rhombohedral Ca2OS (No. 166) by PBEsol (remark: without LO-TO splitting) -> highest-frequency Γ mode without LO–TO splitting 352 cm-1
orthorhombic Nb2VMn3Al6 (No. 44) by PBEsol -> bulk modulus B 175 GPa
tetragonal HfIrCu2 (No. 123), lattice parameters set to HfIrRh2 values by PBEsol -> density of electronic states g(E) within roughly 0.2 eV on either side of the Fermi level 0.714 states/eV per atom, mean carrier speed at the Fermi energy 3.542 10⁵ m/s, direction-averaged Drude plasma frequency 4.649 eV, ħω_p,ab 5.191 eV, ħω_p,c 3.311 eV, (ρλ)_avg over directions 10.15 10⁻¹⁶ Ω m²
rhombohedral In5N4P (No. 160), -0.75% axial strain in the [0001] direction by r2SCAN -> length of lattice vector a 3.642 angstrom, cell length c 45.13 angstrom, theoretical density 6.353 g/cm3, nearest-neighbor distance averaged over all atoms 2.192 angstrom, minimum first-shell distance around N 2.140 angstrom, maximum first-shell bond length around nitrogen 2.207 angstrom